DFT results

Compound, Space group, Functional, Result
MnFeF₅·2H₂O, Imma, r2SCAN+U, mean onsite force constant of the manganese atoms 166 N/m; mean onsite force constant of the iron atoms 331 N/m; mean onsite force constant of the oxygen atoms 592 N/m; mean onsite force constant of the hydrogen atoms 279 N/m; mean onsite force constant of the fluorine atoms 110 N/m
MgFeGeO₄, Imma, r2SCAN+U, mean onsite force constant of the magnesium atoms 171 N/m; mean onsite force constant of the iron atoms 190 N/m; mean onsite force constant of the germanium atoms 525 N/m; mean onsite force constant of the oxygen atoms 234 N/m
Zr₂O(AsO₄)₂, C2/m, r²SCAN, mean onsite force constant of the zirconium atoms 367 N/m; mean onsite force constant of the arsenic atoms 804 N/m; mean onsite force constant of the oxygen atoms 274 N/m
LaPdAs, P6₃/mmc, r²SCAN, mean onsite force constant of the lanthanum atoms 85 N/m; mean onsite force constant of the palladium atoms 84 N/m; mean onsite force constant of the arsenic atoms 118 N/m
GdWO₄Cl, C2/m, r²SCAN, mean onsite force constant of the gadolinium atoms 182 N/m; mean onsite force constant of the tungsten atoms 1063 N/m; mean onsite force constant of the oxygen atoms 277 N/m; mean onsite force constant of the chlorine atoms 64 N/m
Ca3C3Se, P-6m2, r²SCAN, mean onsite force constant of the calcium atoms 99 N/m; mean onsite force constant of the carbon atoms 432 N/m; mean onsite force constant of the selenium atoms 85 N/m
Cr₃B₂, P4/mbm, r²SCAN, mean onsite force constant of the chromium atoms 251 N/m; mean onsite force constant of the boron atoms 230 N/m
CoSF, P2/m, r²SCAN, mean onsite force constant of the cobalt atoms 169 N/m; mean onsite force constant of the sulfur atoms 197 N/m; mean onsite force constant of the fluorine atoms 86 N/m
Ba₃CaFe₂O₉, P6₃/mmc, r2SCAN+U, mean onsite force constant of the barium atoms 85 N/m; mean onsite force constant of the calcium atoms 183 N/m; mean onsite force constant of the iron atoms 500 N/m; mean onsite force constant of the oxygen atoms 170 N/m
ZnCo(PO₄)(OH), P1̄, r2SCAN+U, mean onsite force constant of the zinc atoms 191 N/m; mean onsite force constant of the cobalt atoms 190 N/m; mean onsite force constant of the hydrogen atoms 270 N/m; mean onsite force constant of the phosphorus atoms 997 N/m; mean onsite force constant of the oxygen atoms 356 N/m
La₃BeAlS₇, P6₃, r²SCAN, mean onsite force constant of the lanthanum atoms 116 N/m; mean onsite force constant of the beryllium atoms 117 N/m; mean onsite force constant of the aluminum atoms 127 N/m; mean onsite force constant of the sulfur atoms 110 N/m
LiTaO₂, P6₃/mmc, r²SCAN, mean onsite force constant of the lithium atoms 50 N/m; mean onsite force constant of the tantalum atoms 578 N/m; mean onsite force constant of the oxygen atoms 223 N/m
ZrCoGa, P6̄2m, r²SCAN, mean onsite force constant of the zirconium atoms 154 N/m; mean onsite force constant of the cobalt atoms 128 N/m; mean onsite force constant of the gallium atoms 131 N/m
ZrW₂, Fd3̄m, r²SCAN, mean onsite force constant of the zirconium atoms 170 N/m; mean onsite force constant of the tungsten atoms 272 N/m
SrScSi₄N₇, P6₃mc, r²SCAN, mean onsite force constant of the strontium atoms 86 N/m; mean onsite force constant of the scandium atoms 236 N/m; mean onsite force constant of the silicon atoms 555 N/m; mean onsite force constant of the nitrogen atoms 371 N/m
CaZn₂F₆, P3̄1m, r²SCAN, mean onsite force constant of the calcium atoms 138 N/m; mean onsite force constant of the zinc atoms 187 N/m; mean onsite force constant of the fluorine atoms 101 N/m
MgZn₂WN₄, I4̄2m, r²SCAN, mean onsite force constant of the magnesium atoms 161 N/m; mean onsite force constant of the zinc atoms 141 N/m; mean onsite force constant of the tungsten atoms 786 N/m; mean onsite force constant of the nitrogen atoms 286 N/m
Nb2O2F3, C2/c, r²SCAN, mean onsite force constant of the niobium atoms 449 N/m; mean onsite force constant of the oxygen atoms 212 N/m; mean onsite force constant of the fluorine atoms 112 N/m
Tb₂Pd₂Pb, P4/mbm, r²SCAN, mean onsite force constant of the terbium atoms 84 N/m; mean onsite force constant of the palladium atoms 71 N/m; mean onsite force constant of the lead atoms 64 N/m
C2H10CdCl4N2, P21/c, r2SCAN+rVV10, mean onsite force constant of the nitrogen atoms 960 N/m; mean onsite force constant of the hydrogen atoms 242 N/m; mean onsite force constant of the cadmium atoms 96 N/m; mean onsite force constant of the carbon atoms 844 N/m; mean onsite force constant of the chlorine atoms 53 N/m
AgAlGeTe₄, I4̄, r2SCAN+rVV10, mean onsite force constant of the silver atoms 52 N/m; mean onsite force constant of the aluminum atoms 129 N/m; mean onsite force constant of the germanium atoms 163 N/m; mean onsite force constant of the tellurium atoms 108 N/m
RbSc₅Te₈, C2/m, r2SCAN+rVV10, mean onsite force constant of the rubidium atoms 11 N/m; mean onsite force constant of the scandium atoms 102 N/m; mean onsite force constant of the tellurium atoms 88 N/m
ilmenite-type ZnMnO₃, -, r2SCAN+U, mean onsite force constant of the zinc atoms 143 N/m; mean onsite force constant of the manganese atoms 464 N/m; mean onsite force constant of the oxygen atoms 232 N/m
Ba₂AgP, R3̄m, r2SCAN+rVV10, mean onsite force constant of the barium atoms 59 N/m; mean onsite force constant of the silver atoms 18 N/m; mean onsite force constant of the phosphorus atoms 64 N/m
NiV₂O₆, C2/m, r2SCAN+U, mean onsite force constant of the nickel atoms 152 N/m; mean onsite force constant of the vanadium atoms 640 N/m; mean onsite force constant of the oxygen atoms 255 N/m
RbDy₂CuSe₄, Cmcm, r2SCAN+rVV10, mean onsite force constant of the rubidium atoms 46 N/m; mean onsite force constant of the dysprosium atoms 114 N/m; mean onsite force constant of the copper atoms 62 N/m; mean onsite force constant of the selenium atoms 106 N/m
BaSrAuSb, F4̄3m, r2SCAN+rVV10, mean onsite force constant of the barium atoms 62 N/m; mean onsite force constant of the strontium atoms 45 N/m; mean onsite force constant of the gold atoms 16 N/m; mean onsite force constant of the antimony atoms 67 N/m
ZrSiTe, P4/nmm, r2SCAN+rVV10, mean onsite force constant of the zirconium atoms 193 N/m; mean onsite force constant of the silicon atoms 127 N/m; mean onsite force constant of the tellurium atoms 121 N/m
NiIn₂GeO₆, R3, r2SCAN+U, mean onsite force constant of the nickel atoms 184 N/m; mean onsite force constant of the indium atoms 275 N/m; mean onsite force constant of the germanium atoms 387 N/m; mean onsite force constant of the oxygen atoms 219 N/m
InSe₂O₅F, C222₁, r²SCAN, mean onsite force constant of the indium atoms 275 N/m; mean onsite force constant of the selenium atoms 522 N/m; mean onsite force constant of the oxygen atoms 236 N/m; mean onsite force constant of the fluorine atoms 101 N/m
Cu₃P₂S₈, P3̄m1, r2SCAN+rVV10, mean onsite force constant of the copper atoms 92 N/m; mean onsite force constant of the phosphorus atoms 351 N/m; mean onsite force constant of the sulfur atoms 149 N/m
CuAuAl2O4, P-6m2, r²SCAN, mean onsite force constant of the copper atoms 171 N/m; mean onsite force constant of the gold atoms 200 N/m; mean onsite force constant of the aluminum atoms 312 N/m; mean onsite force constant of the oxygen atoms 272 N/m